Simulation summary

Formula; Symmetry; Theory; Result
Cd4SeS3; Pmn21; MPB, on r2SCAN+rVV10 with the gap of HSE06; shortest wavelength at which a waveguide's dispersion is anomalous 933 nm
Cu₂InAlS₄; I4̄2m; DFT-HSE06; computed band gap 1.76 eV
Mg₂GaSbN₄; Pc; r2SCAN+rVV10; "density 4.80 g/cm³; energy above competing phases 7 meV/atom; cohesive energy 4.21 eV/atom"
CaZn₂As₂; P3̄m1; HSE06 with spin-orbit coupling where it matters, at 300 K; density-of-states mass of the holes in HSE06 0.33 mₑ
BeCdSn2P4; I-4; Boltzmann equation in r2SCAN+rVV10; "share of the lattice thermal conductivity that is tunnelling between modes at 300 K by the Boltzmann equation in r2SCAN 0.28 %; ratio of the best direction's lattice thermal conductivity to the worst's at 300 K by the Boltzmann equation in r2SCAN 1.11; lattice thermal conductivity in its worst direction at 300 K by the Boltzmann equation in r2SCAN 17.46 W/(m K); mean width of the phonons, as a share of their frequency, at 300 K by the Boltzmann equation in r2SCAN 0.55 %; mean lattice thermal conductivity at 300 K by the Boltzmann equation in r2SCAN 18.69 W/(m K)"
(011̄2)-oriented Sr₃Lu₄O₉ surface; R3; DFT-r2SCAN; surface energy 1.13 J/m2
sodium hexahydroxogermanate (Na₂Ge(OH)₆); P3̄; DFT-r2SCAN; bulk modulus 32 GPa
Heusler LaAg₂In; -; Meep, on r2SCAN; "wire-grid extinction ratio at 248 nm 24.3 dB; wire-grid transmittance at 248 nm 45 %"